orthorhombic CoP by PBE+D3 -> spin moment per Co atom 0.00 μ_B
CdCl2-type Cl2Co by BEEF-vdW -> spin moment per Co atom 2.55 μ_B [expt.: ordered moment = 3.1 μB (rhombohedral, for Co, neutron diffraction)]
Heusler Co2FeGa by r2SCAN+rVV10 -> spin moment per Co atom 1.32 μ_B, spin moment per Fe atom 2.94 μ_B
alpha-CoI2 [P-3m1] by rVV10 -> spin moment per Co atom 1.34 μ_B